Computed values

Within LAK on r2SCAN geometries, a Ga atom (bonded to 4 O; 2.29 Å from the defect) at interstitial H (charge +1; as a hydroxyl; nearest metals Ga at 2.3 Å, Zn at 2.4 Å, Zn at 2.6 Å, In at 2.8 Å and In at 2.8 Å) in amorphous form of InGaZnO4 (remark: such values missed their lab check; a learned potential made the glass; includes a lasting rearrangement of the glass) is found to have a quadrupole coupling C_Q of ⁷¹Ga of 15.0 MHz.